Calculated properties

RPBE//r2SCAN+rVV10 run on amorphous SiO2 with 4.1 OH per nm², reaction OH* + CF3COOH → O2CCF3* + H2O (surface group's replacement), 1.45 nm² cell (remark: not checked against measurements; one patch of a glass that a learned potential made) finished: activation energy from the adsorbed state = 1.12 eV, ΔE_TS with reactants at infinite separation as reference = 1.03 eV, ΔE‡_rev (adsorbed products) = 0.97 eV